Calculated properties

[optB88-vdW//rev-vdW-DF2] the reaction Si2H6* → SiH3SiH2* + H* on Mo(110) precovered with 2.7 N(CH3)2 per nm², 1.12 nm² cell (remark: the same calculation in rev-vdW-DF2 missed its lab check on clean surfaces' barriers; the layer rearranges into a higher form than its reference, and a lower one may exist; an adsorbate has partly split; an adsorbed state may be short-lived; no saddle was found on the path; a reactant or product has no intact minimum; further bonds break past the saddle): maximum energy along the proposed path relative to the separately adsorbed products = 3.15 eV
[optB88-vdW//rev-vdW-DF2] Si₂H₆(ads) → SiH₃SiH₂(ads) + H(ads) on C54 TiSi₂(111) (Si termination, N(CH₃)₂ precoverage 3.7 nm⁻²), 1.36 nm² surface supercell (remark: the same calculation in rev-vdW-DF2 missed its lab check on clean surfaces' barriers; the layer rearranges into a higher form than its reference, and a lower one may exist; the barrier may be far too high, as the top wasn't joined to the reactant; no saddle, as the path falls straight to the products): maximum energy along the proposed path relative to the separately adsorbed products = 1.31 eV, apparent activation energy along the proposed path, relative to the reactant in the gas phase = 0.64 eV